DFT results

Formula	Symmetry	System	Functional	Result
SnSiGe	Pmma	1/1 superlattice	revPBE	N(E) within ~0.4 eV of EF 0.115 states/eV per atom
PdPtGeSi	P21	2 + 2 superlattice	PBE	volume per atom 16.0 A^3/atom
AlInGaP2As	Pmm2	1/1 superlattice	PET-MAD-S 1.6 (machine-learned potential)	volume per atom 22.9 A^3/atom
PtO2 (platinum oxide)	-	nanosheet, bilayer, 180° twist, O on top of O	HSE06@PBE	CBM depth below vacuum 5.04 eV